Simulation summary

| crystal | symmetry | functional | calculated optimally tuned hybrid-functional separation between the lowest direct gap and the fundamental gap [eV] |
|---|---|---|---|
| NH4NaLi2Lu3Be2F17 | P31c | an optimally tuned hybrid (PBE-based, with a spin-orbit correction) | 0.00 |
| rutile GeO2 | P42/mnm | an optimally tuned hybrid (PBE-based, with a spin-orbit correction) | 0.00 |
| In2BrCl | Amm2 | an optimally tuned hybrid (PBE-based, with a spin-orbit correction) | 0.40 |